## hydrogen atom transfer from adsorbed 1,3-cyclohexadiene to the Ru(10-11) surface to leave the adsorbed CH₂CHCHCHCHCH ring, chd: 1,3-cyclohexadiene
rev-vdW-DF2 results
C–H distance in the transition state, breaking bond: 1.39 Å
rigid-slab imaginary frequency at the first-order saddle point, given as a positive number: 476 cm-1
net charge on the adsorbate at the saddle point (Bader partitioning): -0.34 e

## surface reaction CH₂C(O)CHC(CH₂)O(ads) + O(ads) → CH₂C(O)CHC(CH)O(ads) + OH(ads) on Mo(321)
rev-vdW-DF2 results
C–H distance in the transition state, breaking bond: 1.63 Å
H–O distance in the transition state, forming bond: 1.10 Å
rigid-slab imaginary frequency at the first-order saddle point, given as a positive number: 429 cm-1
net charge on the adsorbate at the saddle point (Bader partitioning): -2.90 e
ZPE correction to Ea,fwd: -0.15 eV

## the reaction CH3C* → CH2C* + H* on Al/Co-terminated CoAl(110)
rev-vdW-DF2 results
C–H distance in the transition state, breaking bond: 1.52 Å
rigid-slab imaginary frequency at the first-order saddle point, given as a positive number: 865 cm-1
net charge on the adsorbate at the saddle point (Bader partitioning): -0.92 e
ZPE correction to Ea,fwd: -0.13 eV

## CH₃N(C)CH₂CH₂NCH₃* → CH₃N(C)CH₂CH₂NCH₂* + H* on Al/Ni-terminated NiAl(110)
rev-vdW-DF2 results
C–H distance in the transition state, breaking bond: 1.57 Å
rigid-slab imaginary frequency at the first-order saddle point, given as a positive number: 1011 cm-1
net charge on the adsorbate at the saddle point (Bader partitioning): -1.65 e
ZPE correction to Ea,fwd: -0.15 eV

## surface reaction CH₂CHCH₂(ads) + O(ads) → CH₂CHCH(ads) + OH(ads) on Ir(211)
rev-vdW-DF2 results
C–H distance in the transition state, breaking bond: 1.48 Å
H–O distance in the transition state, forming bond: 1.15 Å
rigid-slab imaginary frequency at the first-order saddle point, given as a positive number: 1181 cm-1
net charge on the adsorbate at the saddle point (Bader partitioning): -0.62 e
ZPE correction to Ea,fwd: -0.17 eV

## H atom transfer from adsorbed CH₄ to the Al-terminated Al₃Ta(110) surface, leaving CH₃*
rev-vdW-DF2 results
C–H distance in the transition state, breaking bond: 1.61 Å
rigid-slab imaginary frequency at the first-order saddle point, given as a positive number: 1238 cm-1
net charge on the adsorbate at the saddle point (Bader partitioning): -0.97 e
ZPE correction to Ea,fwd: -0.16 eV

## reaction Ti(CH3CH(CH3)O)4* → Ti(CH3CH(CH3)O)3(CH3C(CH3)O)* + H* on Si-terminated C54-TiSi2(111)
rev-vdW-DF2 results
remark: DFT didn't follow the whole path
C–H distance in the transition state, breaking bond: 1.87 Å
rigid-slab imaginary frequency at the first-order saddle point, given as a positive number: 408 cm-1
net charge on the adsorbate at the saddle point (Bader partitioning): -1.10 e
ZPE correction to Ea,fwd: -0.21 eV

## CH₂N* → HCN* + H* on W(110)
rev-vdW-DF2 results
C–H distance in the transition state, breaking bond: 1.45 Å
rigid-slab imaginary frequency at the first-order saddle point, given as a positive number: 730 cm-1
net charge on the adsorbate at the saddle point (Bader partitioning): -1.40 e
ZPE correction to Ea,fwd: -0.16 eV